First-principles data

Experiment gives SiC (4H, P63mc) at ambient pressure a band gap of 3.3 eV (approximate). With mTASK, we obtain for 4H-SiC (under 5 GPa pressure) a theoretical band gap of 3.04 eV. With WC, we obtain for WFe2Ni (P4/mmm) (under 7.5 GPa pressure) a near-Fermi-level density of states (DOS, window half-width ≈ 0.2 eV) of 0.792 states/eV per atom, a Fermi-surface average of v_F of 2.734 10⁵ m/s, a degree of spin polarisation around E_F of -35.53 % and a maximum atom-resolved spin moment of 1.032 μ_B.